| crystal | case | theory | result |
|---|---|---|---|
| hexagonal BN | interstitial Au atom (Auᵢ) | HSE06 | nearest-neighbor Au-N distance (charge state +1) 2.10 angstrom; nearest-neighbor Au-B distance (charge state 0) 2.12 angstrom; nearest-neighbor Au-B distance (charge state -1) 2.03 angstrom |
| GaN | interstitial Au atom (Auᵢ) | r2SCAN | nearest-neighbor Au-N distance (charge state +1) 1.96 angstrom; nearest-neighbor Au-N distance (charge state 0) 1.99 angstrom |